Relaxed structures from a DFT study of an O vacancy near the interface of SiO2 on Si0.75Ge0.25(001) strained to Si

They can include metastable forms and reference structures, such as a clean host or a free molecule. Learned potentials proposed many of the starting structures, and made any amorphous part.

A reaction's end (Ge20H9NO68Si113), relaxed in r2SCAN:
211
Lattice="10.8886 0 0 0 10.8886 0 0.5327 0.1803 30.2467" pbc="T T T"
O 2.817 8.209 0.148
O 8.329 2.72 0.242
Si 4.42 4.127 0.625
Si 1.66 7.113 0.591
Si 3.939 9.33 0.626
Si 1.292 1.298 0.709
Si 9.152 9.119 0.739
Si 7.253 1.576 0.758
Si 9.444 3.792 0.827
Si 7.46 7.391 0.751
Si 2.82 5.422 1.833
Si 5.585 8.212 1.936
Si 2.829 0.05 1.969
Si 8.325 5.537 1.963
Si 0.1 8.214 1.963
Si 5.689 2.782 2.051
Si 8.294 10.86 2.09
Si 0.046 2.619 2.172
Si 4.218 1.416 3.322
Si 1.506 4.081 3.309
Si 4.207 6.782 3.251
Si 1.472 9.564 3.342
Si 7.004 4.162 3.396
Si 9.703 6.817 3.373
Si 6.855 9.561 3.402
Si 9.614 1.288 3.515
Si 2.872 8.177 4.648
Si 2.876 2.771 4.707
Ge 5.533 5.455 4.742
Si 8.297 8.197 4.708
Ge 5.51 0.03 4.785
Si 8.312 2.764 4.776
Ge 0.143 5.419 4.754
Ge 0.123 10.83 4.839
Ge 1.517 1.407 6.147
Ge 1.539 6.84 6.128
Ge 6.943 6.85 6.142
Si 4.154 9.505 6.133
Ge 6.931 1.417 6.174
Si 4.191 4.085 6.158
Si 9.662 4.067 6.173
Si 9.609 9.486 6.191
Si 8.301 5.436 7.514
Si 2.868 5.452 7.545
Si 5.54 8.201 7.527
Si 11.003 8.157 7.528
Si 2.841 10.878 7.521
Si 8.289 10.894 7.55
Si 11.008 2.733 7.557
Si 5.548 2.759 7.551
Si 4.183 1.374 8.866
Si 9.632 1.379 8.923
Si 1.507 4.072 8.896
Si 6.949 4.091 8.898
Si 4.204 6.838 8.915
Si 9.649 6.791 8.876
Si 1.474 9.525 8.881
Si 6.91 9.54 8.898
Si 8.291 8.159 10.213
Si 2.871 2.723 10.259
Si 8.294 2.76 10.302
Ge 5.571 5.438 10.295
Ge 10.998 5.409 10.277
Si 2.846 8.218 10.273
Ge 5.514 10.908 10.282
Ge 10.988 10.861 10.297
Si 9.584 9.471 11.641
Ge 1.533 1.357 11.688
Ge 6.871 1.434 11.706
Si 4.198 4.056 11.673
Si 9.659 4.07 11.722
Ge 1.501 6.82 11.666
Ge 6.981 6.831 11.7
Si 4.156 9.565 11.706
Si 2.9 5.439 13.027
Si 10.927 8.119 13.022
Si 5.548 8.215 13.007
Si 8.209 10.829 12.966
Si 11.053 2.715 13.056
Si 8.34 5.444 13.117
Si 5.495 2.787 13.171
Si 2.845 10.897 13.172
Si 9.615 1.264 14.229
Si 1.563 4.096 14.394
Si 4.279 6.816 14.364
Si 1.417 9.405 14.368
Si 6.863 9.541 14.41
Si 6.948 4.141 14.486
Si 9.659 6.814 14.531
Si 4.141 1.438 14.607
Si 8.319 2.616 15.621
Si 10.892 10.759 15.621
Si 2.797 8.03 15.686
Si 8.267 8.269 15.79
Ge 11.091 5.389 15.857
Ge 5.757 5.707 15.893
Ge 5.539 10.888 15.907
Si 3.018 3.077 15.983
O 1.027 0.952 16.318
Si 9.918 3.639 16.949
Si 3.9 9.517 17.049
Si 7.246 1.196 17.131
Si 9.383 9.798 17.121
Si 1.875 6.47 17.201
Si 4.345 4.511 17.292
Si 0.668 2.085 17.424
O 2.101 2.85 17.385
Ge 6.91 7.263 17.465
H 2.817 10.344 17.642
H 3.801 1.417 17.685
O 8.33 10.957 17.68
O 3.12 5.563 17.796
O 6.715 2.171 18.331
H 9.418 4.01 18.286
O 1.087 7.171 18.446
O 9.976 8.964 18.412
Si 5.295 8.592 18.629
N 4.059 1.54 18.652
O 11.186 1.285 18.785
H 4.657 0.76 18.884
Si 5.989 3.541 18.887
O 7.266 4.603 19.065
O 9.529 6.405 19.135
Si 10.595 7.642 19.145
H 3.198 1.422 19.173
Si 7.918 6.078 19.326
O 5.834 9.902 19.499
O 4.768 7.527 19.773
Si 10.847 1.222 20.359
O 5.513 3.306 20.422
O 11.007 8.102 20.643
O 9.256 1.089 20.69
O 7.724 6.397 20.926
O 0.667 10.756 20.925
O 0.518 2.585 20.995
Si 5.606 10.389 21.042
O 4.7 0.82 21.151
Si 4.637 2.414 21.441
O 3.094 2.84 21.359
Si 4.535 7.643 21.379
Si 10.94 9.408 21.594
O 1.526 4.94 21.661
O 3.012 7.21 21.694
O 7.035 10.754 21.656
O 4.846 9.18 21.812
Si 8.583 0.189 21.871
Si 1.642 3.32 21.882
O 9.374 9.671 21.923
O 5.513 6.674 22.214
Si 7.037 6.16 22.378
Si 2.301 6.041 22.557
O 7.068 4.601 22.834
O 5.252 2.657 22.916
O 0.845 9.139 22.967
O 8.744 0.966 23.269
O 3.456 5.217 23.336
O 1.343 2.878 23.403
O 7.726 7.024 23.567
O 1.346 6.682 23.685
Si 6.252 3.571 23.792
H 1.862 3.257 24.119
Si 0.688 8.075 24.171
O 10.036 7.791 24.475
O 7.219 2.595 24.641
Si 8.095 1.236 24.717
O 5.389 4.433 24.861
Si 3.939 5.136 24.868
Si 8.595 7.26 24.912
O 7.18 10.842 25.149
O 4.037 6.603 25.527
O 1.384 8.653 25.49
O 2.796 4.208 25.561
O 9.328 1.468 25.736
O 8.732 5.852 25.722
O 7.965 8.402 25.883
O 5.442 8.851 25.934
Si 6.884 9.584 26.14
H 2.841 10.633 26.09
O 0.771 2.72 26.389
Si 4.541 7.682 26.629
Si 2.153 9.467 26.654
Si 10.163 2.266 26.859
Si 2.05 3.59 26.855
O 9.362 3.643 27.193
Si 8.974 5.222 27.197
O 3.253 8.425 27.275
O 3.114 2.631 27.597
O 5.29 4.166 27.637
O 6.929 10.195 27.647
O 5.394 6.847 27.736
O 1.638 4.816 27.813
O 1.088 9.982 27.762
O 10.187 6.059 27.905
O 5.378 1.46 27.956
O 7.603 5.389 28.031
O 10.351 1.22 28.09
Si 4.578 2.833 28.246
Si 6.021 5.464 28.309
Si 6.158 0.25 28.714
Si 0.578 5.561 28.776
Si 11.028 10.799 28.787
O 9.923 9.781 29.41
O 1.373 6.766 29.505
O 5.104 10.217 29.532
H 7.709 7.336 29.563
O 7.223 0.956 29.696
O 4.447 3.126 29.835
O 10.909 4.484 29.836
O 5.769 5.384 29.917
H 2.363 2.445 29.997
O 0.982 0.377 30.08

A reaction's end (Ge20H9NO68Si113), relaxed in r2SCAN:
211
Lattice="10.8886 0 0 0 10.8886 0 0.5327 0.1803 30.2467" pbc="T T T"
O 2.81 8.21 0.145
O 8.319 2.724 0.238
Si 4.401 4.129 0.64
Si 1.652 7.116 0.589
Si 3.933 9.331 0.621
Si 1.28 1.288 0.703
Si 9.135 9.118 0.741
Si 7.244 1.579 0.758
Si 9.435 3.792 0.827
Si 7.447 7.391 0.752
Si 2.806 5.429 1.839
Si 5.575 8.214 1.934
Si 2.825 0.052 1.963
Si 8.315 5.536 1.958
Si 0.089 8.216 1.958
Si 5.678 2.78 2.051
Si 8.283 10.862 2.089
Si 0.04 2.617 2.165
Si 4.21 1.414 3.319
Si 1.493 4.081 3.307
Si 4.197 6.787 3.253
Si 1.465 9.566 3.334
Si 6.995 4.163 3.391
Si 9.693 6.817 3.365
Si 6.844 9.562 3.4
Si 9.606 1.289 3.511
Si 2.861 8.182 4.646
Si 2.867 2.771 4.699
Ge 0.13 5.42 4.749
Ge 5.525 5.455 4.735
Si 8.288 8.197 4.699
Ge 5.5 0.032 4.782
Si 8.303 2.766 4.772
Ge 0.117 10.83 4.832
Ge 1.512 1.406 6.14
Si 4.181 4.086 6.147
Ge 1.524 6.843 6.119
Ge 6.935 6.85 6.134
Si 4.144 9.51 6.132
Ge 6.922 1.42 6.168
Si 9.653 4.07 6.17
Si 9.601 9.485 6.18
Si 11.005 2.734 7.545
Si 5.534 2.762 7.543
Si 8.291 5.438 7.51
Si 2.856 5.454 7.528
Si 5.532 8.201 7.516
Si 10.992 8.161 7.525
Si 2.833 10.883 7.523
Si 8.283 10.892 7.535
Si 4.175 1.381 8.87
Si 9.627 1.378 8.902
Si 1.504 4.074 8.883
Si 6.933 4.095 8.888
Si 4.186 6.842 8.895
Si 9.639 6.795 8.874
Si 1.464 9.527 8.878
Si 6.906 9.539 8.883
Si 8.279 8.165 10.212
Si 2.869 2.743 10.263
Si 8.283 2.751 10.272
Ge 5.547 5.448 10.275
Ge 10.992 5.405 10.261
Si 2.837 8.213 10.264
Ge 5.513 10.902 10.268
Ge 10.981 10.873 10.287
Si 9.581 9.481 11.632
Ge 1.523 1.377 11.678
Ge 6.877 1.423 11.686
Si 4.2 4.077 11.686
Si 9.641 4.058 11.685
Ge 1.5 6.802 11.655
Ge 6.943 6.841 11.684
Si 4.152 9.564 11.691
Si 11.026 2.726 13.044
Si 10.923 8.113 12.99
Si 5.528 8.223 13.024
Si 8.206 10.831 12.972
Si 5.515 2.778 13.143
Si 2.888 5.444 13.057
Si 8.3 5.424 13.053
Si 2.86 10.921 13.137
Si 9.61 1.269 14.239
Si 1.433 9.421 14.296
Si 1.525 4.088 14.399
Si 4.26 6.841 14.407
Si 9.586 6.808 14.437
Si 6.85 9.558 14.424
Si 6.966 4.116 14.474
Si 4.133 1.492 14.575
Si 10.919 10.735 15.572
Si 8.371 2.641 15.673
Si 2.792 8.142 15.709
Ge 11.005 5.439 15.761
Si 8.247 8.224 15.763
Ge 5.776 5.672 15.877
Ge 5.539 10.96 15.905
Si 3.065 3.161 15.951
O 1.076 0.885 16.286
Si 10.062 3.624 16.949
Si 7.347 1.127 17.128
Si 1.694 6.586 17.091
Si 3.929 9.625 17.095
Si 9.44 9.709 17.051
Si 0.822 2.03 17.399
O 2.322 2.656 17.414
Si 4.253 4.788 17.383
Ge 6.903 7.224 17.472
O 2.775 5.509 17.634
O 8.393 10.856 17.588
H 2.99 10.548 17.796
H 4.644 2.373 17.931
H 9.622 3.976 18.315
N 4.797 3.266 18.405
O 1.029 7.242 18.425
O 9.93 8.958 18.426
O 7.027 1.908 18.543
H 4.869 5.539 18.555
Si 5.328 8.62 18.623
O 0.331 1.254 18.742
O 7.422 4.495 19.032
H 4.082 3.281 19.142
Si 6.429 3.243 19.193
O 9.533 6.397 19.182
Si 10.562 7.664 19.171
Si 7.936 6.044 19.33
O 5.924 9.923 19.466
O 4.741 7.639 19.808
Si 10.992 1.256 20.333
O 6.027 3.064 20.732
O 10.969 8.125 20.671
O 9.413 1.265 20.758
O 0.831 2.588 20.869
O 7.695 6.265 20.937
O 0.728 10.759 20.917
Si 5.679 10.453 20.978
O 4.669 0.83 21.08
O 3.413 3.093 21.152
Si 4.585 7.737 21.414
Si 4.805 2.37 21.549
O 7.083 10.986 21.544
O 1.659 4.99 21.631
Si 10.933 9.45 21.597
Si 1.911 3.378 21.757
O 3.059 7.336 21.777
O 5.005 9.252 21.841
Si 8.636 0.338 21.852
O 9.371 9.788 21.889
O 5.532 6.714 22.225
Si 7.023 6.13 22.408
Si 2.357 6.114 22.571
O 6.99 4.586 22.921
O 0.8 9.173 22.989
O 5.201 2.578 23.095
O 1.745 2.789 23.246
O 8.732 1.053 23.29
O 3.501 5.292 23.37
O 7.764 7.002 23.556
O 1.329 6.701 23.662
Si 6.218 3.557 23.912
H 2.12 3.241 24.011
Si 0.682 8.091 24.18
O 10.04 7.796 24.523
Si 8.09 1.242 24.753
O 7.214 2.607 24.751
Si 3.919 5.166 24.917
Si 8.595 7.253 24.925
O 5.354 4.436 24.956
O 7.18 10.829 25.131
O 2.748 4.225 25.541
O 1.412 8.654 25.487
O 4.004 6.621 25.594
O 8.718 5.843 25.732
O 9.323 1.438 25.777
O 7.938 8.391 25.882
O 5.424 8.861 25.952
Si 6.873 9.586 26.141
H 2.828 10.656 26.105
O 0.75 2.715 26.381
Si 4.528 7.708 26.678
Si 2.144 9.486 26.665
Si 2.024 3.593 26.844
Si 10.152 2.264 26.885
O 9.347 3.641 27.205
Si 8.959 5.22 27.211
O 3.245 8.463 27.316
O 3.104 2.646 27.577
O 6.923 10.219 27.637
O 5.267 4.189 27.661
O 1.615 4.817 27.803
O 5.39 6.872 27.776
O 1.055 9.99 27.752
O 10.17 6.063 27.913
O 5.361 1.478 27.967
O 7.588 5.391 28.042
O 10.352 1.239 28.129
Si 4.555 2.849 28.256
Si 6.009 5.478 28.336
Si 6.146 0.262 28.713
Si 0.566 5.564 28.778
Si 11.011 10.796 28.801
O 9.899 9.778 29.408
O 1.369 6.766 29.499
O 5.098 10.216 29.524
H 7.698 7.343 29.562
O 7.215 0.962 29.693
O 4.408 3.141 29.843
O 10.902 4.484 29.836
O 5.764 5.387 29.941
H 2.328 2.418 29.961
O 0.973 0.342 30.099

A reaction's end (Ge20H9NO68Si113), relaxed in r2SCAN:
211
Lattice="10.8886 0 0 0 10.8886 0 0.5327 0.1803 30.2467" pbc="T T T"
O 2.857 8.209 0.131
O 8.367 2.72 0.223
Si 4.433 4.124 0.586
Si 1.701 7.109 0.566
Si 3.98 9.331 0.602
Si 1.333 1.292 0.672
Si 7.285 1.579 0.733
Si 7.499 7.398 0.725
Si 9.194 9.13 0.703
Si 9.479 3.792 0.812
Si 2.851 5.421 1.818
Si 2.869 0.053 1.947
Si 8.358 5.541 1.942
Si 0.136 8.217 1.935
Si 5.624 8.214 1.916
Si 5.714 2.787 2.018
Si 0.081 2.606 2.147
Si 8.328 10.863 2.065
Si 4.241 6.785 3.233
Si 4.254 1.42 3.303
Si 1.536 4.076 3.289
Si 1.507 9.568 3.319
Si 7.03 4.167 3.37
Si 9.737 6.823 3.351
Si 6.891 9.563 3.383
Si 9.645 1.289 3.497
Si 2.907 8.183 4.631
Si 2.912 2.774 4.691
Ge 0.176 5.421 4.734
Ge 5.567 5.46 4.725
Si 8.334 8.202 4.692
Ge 5.546 0.035 4.767
Si 8.343 2.771 4.757
Ge 0.158 10.833 4.821
Ge 1.552 1.411 6.134
Si 4.225 4.093 6.143
Ge 1.57 6.845 6.11
Ge 6.977 6.856 6.129
Si 4.189 9.514 6.121
Ge 6.964 1.424 6.159
Si 9.694 4.075 6.16
Si 9.643 9.493 6.177
Si 0.157 2.742 7.545
Si 5.582 2.769 7.539
Si 8.335 5.445 7.507
Si 2.901 5.461 7.53
Si 0.148 8.164 7.515
Si 5.575 8.209 7.517
Si 2.877 10.887 7.517
Si 8.324 10.903 7.536
Si 4.216 1.394 8.863
Si 9.668 1.388 8.911
Si 1.543 4.086 8.889
Si 6.984 4.098 8.89
Si 4.234 6.846 8.905
Si 9.682 6.806 8.872
Si 1.507 9.528 8.874
Si 6.944 9.552 8.889
Si 8.326 8.178 10.214
Si 2.908 2.748 10.267
Si 8.335 2.769 10.295
Ge 5.603 5.448 10.285
Ge 11.033 5.423 10.271
Si 2.874 8.217 10.272
Ge 5.551 10.925 10.272
Ge 11.022 10.87 10.288
Si 9.622 9.489 11.648
Ge 1.558 1.376 11.679
Ge 6.919 1.439 11.701
Si 4.242 4.081 11.691
Si 9.696 4.085 11.718
Ge 1.53 6.82 11.681
Ge 7.008 6.844 11.691
Si 4.182 9.583 11.687
Si 10.958 8.132 13.034
Si 5.575 8.241 12.986
Si 8.255 10.85 12.986
Si 11.082 2.729 13.061
Si 2.932 5.45 13.062
Si 8.372 5.46 13.107
Si 5.556 2.796 13.169
Si 2.87 10.914 13.154
Si 9.64 1.307 14.265
Si 1.612 4.063 14.424
Si 4.286 6.895 14.368
Si 1.429 9.452 14.369
Si 6.891 9.547 14.403
Si 7.006 4.154 14.497
Si 9.671 6.829 14.536
Si 4.204 1.426 14.577
Si 10.897 10.782 15.646
Si 8.379 2.66 15.698
Si 2.839 8.155 15.724
Ge 11.123 5.396 15.826
Ge 5.784 5.752 15.834
Si 8.252 8.267 15.811
Ge 5.582 10.895 15.9
Si 3.098 3 15.992
O 1.054 0.888 16.427
Si 10.058 3.632 16.999
Si 7.234 1.214 17.144
Si 1.892 6.519 17.119
Si 3.95 9.632 17.135
Si 9.363 9.815 17.118
Si 4.364 4.545 17.185
Si 0.819 2.067 17.511
O 2.323 2.692 17.462
Ge 6.864 7.259 17.476
O 3.126 5.582 17.725
O 8.333 10.987 17.698
H 2.992 10.588 17.754
O 6.551 2.144 18.321
H 9.572 4 18.343
O 1.097 7.164 18.406
O 9.984 8.972 18.394
Si 5.28 8.579 18.701
Si 5.981 3.614 18.793
O 0.415 1.424 18.926
O 7.307 4.569 19.025
O 9.537 6.374 19.025
Si 10.582 7.627 19.084
Si 7.93 6.07 19.282
O 5.993 9.837 19.497
O 4.661 7.608 19.89
H 2.669 6.291 20.011
O 5.244 3.456 20.225
H 1.351 5.348 20.306
Si 10.88 1.163 20.453
H 2.834 4.708 20.451
O 9.264 1.072 20.648
N 2.296 5.562 20.611
O 10.968 7.976 20.615
O 4.695 0.923 20.77
O 7.77 6.389 20.873
Si 5.622 10.506 20.935
O 0.61 10.604 20.854
Si 4.598 2.442 21.316
O 0.511 2.37 21.36
O 3.05 2.839 21.439
Si 4.546 7.818 21.538
Si 10.829 9.3 21.545
O 6.983 10.971 21.642
O 9.235 9.58 21.734
Si 8.567 0.167 21.807
O 4.841 9.394 21.809
O 3.101 7.389 22.038
Si 1.675 2.966 22.319
O 5.683 6.938 22.276
Si 7.126 6.238 22.364
Si 2.322 5.92 22.525
O 1.332 4.511 22.565
O 5.395 2.597 22.706
O 7.041 4.665 22.764
O 0.656 9.092 22.952
O 8.887 0.813 23.248
O 3.651 5.227 23.205
O 7.972 7.003 23.517
O 1.87 2.048 23.629
Si 6.303 3.532 23.666
O 1.399 6.673 23.658
Si 0.767 8.046 24.174
H 1.36 2.236 24.425
O 7.335 2.564 24.447
Si 8.18 1.201 24.644
O 10.186 7.73 24.733
O 5.409 4.262 24.797
Si 4.031 5.111 24.759
Si 8.693 7.234 24.951
O 7.241 10.849 25.132
O 4.242 6.571 25.425
O 1.582 8.759 25.356
O 2.834 4.326 25.513
O 9.394 1.488 25.677
O 8.703 5.814 25.753
O 7.99 8.39 25.855
O 5.483 8.877 25.912
Si 6.931 9.588 26.115
H 3.014 10.643 26.234
O 0.831 2.736 26.251
Si 4.634 7.645 26.564
Si 2.274 9.444 26.637
Si 10.244 2.262 26.803
Si 2.106 3.631 26.753
O 9.452 3.624 27.196
Si 9.016 5.194 27.215
O 3.314 8.32 27.226
O 3.159 2.656 27.501
O 5.352 4.163 27.604
O 6.976 10.204 27.624
O 5.508 6.841 27.685
O 1.151 9.895 27.73
O 1.64 4.781 27.778
O 5.401 1.458 27.931
O 10.219 6.059 27.902
O 10.483 1.198 28.008
O 7.67 5.321 28.094
Si 4.607 2.841 28.191
Si 6.079 5.452 28.292
Si 6.192 0.253 28.684
Si 11.115 10.766 28.732
Si 0.618 5.551 28.754
O 9.976 9.796 29.378
O 1.431 6.749 29.477
H 7.739 7.34 29.54
O 5.145 10.216 29.51
O 7.254 0.964 29.67
O 4.455 3.139 29.783
O 10.953 4.49 29.834
O 5.774 5.397 29.894
O 1.069 0.352 30.025
H 2.391 2.456 29.97

A reaction's end (Ge20H9NO68Si113), relaxed in r2SCAN:
211
Lattice="10.8886 0 0 0 10.8886 0 0.5327 0.1803 30.2467" pbc="T T T"
O 2.834 8.215 0.122
O 8.335 2.729 0.235
Si 4.429 4.116 0.611
Si 1.679 7.117 0.565
Si 3.959 9.335 0.598
Si 1.31 1.31 0.691
Si 7.474 7.4 0.727
Si 9.167 9.129 0.712
Si 7.266 1.583 0.76
Si 9.439 3.803 0.839
Si 2.832 5.425 1.81
Si 2.853 0.062 1.941
Si 0.114 8.219 1.935
Si 5.599 8.219 1.912
Si 5.698 2.785 2.045
Si 8.324 5.549 1.957
Si 8.311 10.863 2.076
Si 0.055 2.621 2.156
Si 4.219 6.789 3.226
Si 4.23 1.418 3.308
Si 1.515 4.086 3.286
Si 1.488 9.574 3.309
Si 7.008 4.173 3.384
Si 9.716 6.827 3.351
Si 6.866 9.564 3.382
Si 9.627 1.293 3.501
Si 2.883 8.188 4.62
Si 2.884 2.775 4.682
Ge 0.153 5.426 4.73
Ge 5.54 5.467 4.723
Si 8.309 8.203 4.685
Ge 5.523 0.034 4.765
Si 8.322 2.773 4.758
Ge 0.141 10.834 4.814
Ge 1.53 1.412 6.125
Si 4.195 4.095 6.127
Ge 1.547 6.851 6.097
Ge 6.955 6.858 6.12
Si 4.163 9.514 6.113
Ge 6.939 1.427 6.15
Si 9.674 4.077 6.153
Si 9.62 9.494 6.161
Si 0.135 2.741 7.531
Si 5.548 2.773 7.517
Si 8.31 5.445 7.495
Si 2.877 5.462 7.509
Si 5.551 8.209 7.502
Si 11.011 8.167 7.498
Si 2.852 10.887 7.505
Si 8.301 10.902 7.516
Si 4.19 1.397 8.845
Si 9.641 1.385 8.886
Si 1.524 4.086 8.863
Si 6.944 4.1 8.866
Si 4.21 6.843 8.881
Si 9.66 6.809 8.852
Si 1.479 9.528 8.857
Si 6.922 9.554 8.866
Si 2.885 2.754 10.246
Ge 11.015 5.421 10.237
Si 2.851 8.211 10.242
Si 8.3 8.18 10.189
Ge 5.53 10.928 10.243
Si 8.29 2.758 10.252
Ge 5.572 5.452 10.267
Ge 10.993 10.87 10.265
Ge 1.528 1.381 11.646
Si 9.648 4.081 11.644
Ge 1.521 6.805 11.65
Si 9.595 9.487 11.623
Si 4.165 9.58 11.643
Ge 6.893 1.432 11.683
Si 4.22 4.08 11.676
Ge 6.98 6.851 11.664
Si 11.004 2.725 12.987
Si 8.345 5.446 13.047
Si 10.938 8.116 12.982
Si 5.552 8.251 12.962
Si 8.22 10.834 12.971
Si 5.539 2.797 13.146
Si 2.908 5.441 13.054
Si 2.857 10.912 13.095
Si 9.597 1.307 14.234
Si 1.486 4.068 14.342
Si 4.273 6.912 14.349
Si 1.419 9.445 14.289
Si 6.86 9.545 14.411
Si 4.16 1.43 14.521
Si 6.999 4.163 14.463
Si 9.643 6.813 14.471
Si 10.893 10.768 15.558
Si 8.36 2.67 15.686
Si 2.8 8.164 15.672
Si 2.961 3.002 15.833
Ge 11.083 5.425 15.791
Ge 5.799 5.765 15.792
Si 8.268 8.239 15.774
Ge 5.556 10.942 15.889
O 1.075 0.879 16.299
H 5.405 3.202 16.755
Si 4.368 4.405 16.935
Si 10.078 3.622 16.954
Si 7.275 1.186 17.131
Si 1.89 6.513 17.07
Si 3.951 9.608 17.077
Si 9.414 9.775 17.069
Si 0.825 2.022 17.418
O 2.329 2.65 17.389
O 3.111 5.539 17.507
Ge 6.953 7.185 17.476
O 8.36 10.925 17.639
H 3.03 10.513 17.821
H 9.656 3.979 18.322
O 1.165 7.167 18.393
O 10.045 8.965 18.364
O 6.776 2.013 18.477
Si 5.335 8.542 18.581
O 0.384 1.25 18.775
N 4.847 4.216 18.762
O 9.635 6.417 19.137
Si 10.694 7.663 19.099
Si 6.396 3.381 19.221
H 4.064 3.72 19.203
O 7.562 4.492 19.171
H 4.801 5.149 19.185
Si 8.058 6.055 19.363
O 5.918 9.819 19.465
O 4.763 7.476 19.726
Si 10.992 1.201 20.354
O 11.09 8.11 20.607
O 9.399 1.139 20.71
O 6.011 2.976 20.724
O 0.772 10.729 20.94
O 0.761 2.531 20.981
O 7.839 6.33 20.969
Si 5.687 10.334 20.984
O 4.704 0.719 21.141
O 3.4 2.949 21.201
Si 4.589 7.598 21.342
Si 4.826 2.271 21.569
Si 11.006 9.39 21.585
O 7.111 10.803 21.562
O 1.648 4.854 21.724
O 3.068 7.181 21.696
Si 8.659 0.214 21.831
Si 1.923 3.248 21.833
O 4.984 9.108 21.79
O 9.437 9.686 21.885
O 5.564 6.574 22.111
Si 7.078 6.096 22.389
Si 2.395 6.007 22.588
O 7.077 4.539 22.868
O 0.876 9.095 22.973
O 5.278 2.518 23.095
O 8.781 0.977 23.245
O 1.983 2.651 23.331
O 3.584 5.234 23.352
O 7.7 6.989 23.59
O 1.399 6.637 23.683
Si 6.296 3.521 23.874
H 1.257 2.707 23.956
Si 0.711 8.018 24.165
O 10.051 7.715 24.416
Si 8.173 1.217 24.716
O 7.318 2.59 24.707
O 5.45 4.407 24.924
Si 4.019 5.152 24.896
Si 8.613 7.226 24.91
O 7.268 10.82 25.143
O 4.163 6.647 25.484
O 1.367 8.582 25.51
O 2.851 4.332 25.629
O 9.44 1.435 25.698
O 8.746 5.816 25.713
O 8.024 8.384 25.887
O 5.506 8.881 25.963
H 2.833 10.581 26.017
Si 6.96 9.582 26.155
O 0.823 2.742 26.277
Si 4.61 7.695 26.63
Si 2.172 9.426 26.633
Si 10.241 2.262 26.827
Si 2.095 3.599 26.83
O 9.416 3.62 27.167
Si 9.005 5.195 27.19
O 3.295 8.411 27.253
O 3.146 2.607 27.552
O 5.311 4.162 27.635
O 5.449 6.845 27.738
O 7.01 10.214 27.65
O 1.132 9.958 27.755
O 5.412 1.455 27.936
O 1.631 4.744 27.858
O 10.215 6.048 27.876
O 7.638 5.348 28.031
O 10.459 1.237 28.064
Si 4.599 2.822 28.227
Si 6.055 5.45 28.309
Si 6.194 0.251 28.703
Si 0.59 5.556 28.778
Si 11.081 10.793 28.774
O 9.944 9.803 29.383
O 1.4 6.771 29.471
H 7.725 7.335 29.539
O 5.135 10.203 29.496
O 7.237 0.965 29.697
O 4.455 3.115 29.816
O 10.893 4.522 29.857
O 5.796 5.371 29.913
H 2.35 2.459 29.963
O 1.027 0.356 30.074
